DFT results

When PdIrTi4 in #123 is calculated with DFT-HSE06, the bulk modulus is 172 GPa.
When Ag2NaKC4N4 in #10 is calculated with PET-OMAD-S (machine-learned potential), the bulk modulus is 17 GPa.
We ran DFT-r2SCAN on PbMn3 in #194 (remark: doubtful) and found that its bulk modulus is 61 GPa.
We ran DFT-r2SCAN on ordered Ba0.2Sr0.8Te in #12 and found that its bulk modulus is 34 GPa.
When Pd4Sc3Li in #229 is calculated with PET-OMAD-S (machine-learned potential), the bulk modulus is 102 GPa.
When OsSrRb2O6 in #225 is calculated with DFT-PBEsol, the bulk modulus is 79 GPa.
When Zr2SSe2Te in #8 is calculated with rVV10, the bulk modulus is 31 GPa.
When LiSe5S3 in P1 is calculated with rVV10, the bulk modulus is 26 GPa.
We ran PET-OMat-S (machine-learned potential) on SrLa in P-6m2 and found that its bulk modulus is 17 GPa.
We ran DFT (LDA) on RhTaGe in #216 and found that its bulk modulus is 211 GPa.
When GaAl2P2Sb in P3m1 is calculated with DFT-PBEsol, the bulk modulus is 72 GPa.
We ran PET-OMAD-S (machine-learned potential) on Co3PtSi4 in #146 and found that its bulk modulus is 223 GPa.
When zinc-blende Si0.5Ge0.5 (at 3 GPa) is calculated with DFT-r2SCAN, the bulk modulus is 97 GPa.
When Ga2Pd2YLa in #164 is calculated with DFT-PBEsol, the bulk modulus is 86 GPa.
We ran PET-OMAD-S (machine-learned potential) on PtW in #51 and found that its bulk modulus is 307 GPa.
When Cu2NiRh in #25 is calculated with PET-OMat-S (machine-learned potential), the bulk modulus is 173 GPa.
We ran SevenNet-l3i5 (machine-learned potential) on EuAg2Zn2 in I4/mmm and found that its bulk modulus is 56 GPa.
When NbMg4S5 in #87 is calculated with DFT-PBEsol, the bulk modulus is 89 GPa.
We ran GFN1-xTB (tight binding) on AlGaInP3 in #44 and found that its bulk modulus is 72 GPa.
When ZnBa2O2Cl2 in #12 is calculated with DFT-PBEsol, the bulk modulus is 41 GPa.
When Ti3ZnAl2 in P4/mmm is calculated with MACE-MPA-0 (machine-learned potential), the bulk modulus is 123 GPa.
When CuY4La in #123 is calculated with SevenNet-0 (machine-learned potential), the bulk modulus is 42 GPa.
We ran DFT-PBEsol on Al2ZnW in #139 and found that its bulk modulus is 163 GPa.
We ran DFT-PBEsol on GaInZrHf in #99 and found that its bulk modulus is 112 GPa.